Calculated properties

chalcopyrite cadmium tin arsenide by MACE-MPA-0+D3(BJ) (machine-learned potential) → volume 28 Å3/atom
Na3Ag2AuCl6 (C2/m) by BEEF-vdW → electron band mass 0.60 m_e